| formula | space group | system | theory | remark | substitutional energy [eV] |
|---|---|---|---|---|---|
| layered perovskite Sr2RuO4 | - | Y_Sr defect, substitution level 1/10 | HSE06 | doubtful: this method may have relaxed the cell to another structure than the given one | -2.22 |
| ordered CsCl0.75Br0.25 | Pm-3m, #221 | Se_Br defect, substitution level 1/4 | PET-OMat-S+D3(BJ) (machine-learned potential) | - | 2.92 |
| Sc5Si2Sb | Fmmm | Ta substituting for Sc (4-fold site), 1 in 20 | optB88-vdW | doubtful: it includes the strain energy of another functional's geometry | 0.80 |
| Sc3ZrPd12 | P4/mmm, #123 | Ta_Sc defect (site 2 of 2), substitution level 1/6 | r2SCAN | - | 1.13 |
| Pt7Ag5 | Pmm2, #25 | Au_Pt defect (site 1 of 5), substitution level 1/21 | r²SCAN+SOC | doubtful: it includes the strain energy of another functional's geometry | -0.07 |
| MoSn2 | I4/mcm | Ge substituting for Sn, 1 in 16 | rSCAN | doubtful: it includes the strain energy of another functional's geometry | 0.19 |
| La2Au3Zn4Ga | P-4m2, #115 | In_Zn defect (site 1 of 3), substitution level 1/16 | r2SCAN | - | -0.14 |
| CuInSiTe4 | I-4, #82 | Zn_Cu defect, substitution level 1/5 | r²SCAN+D4 | doubtful | 0.27 |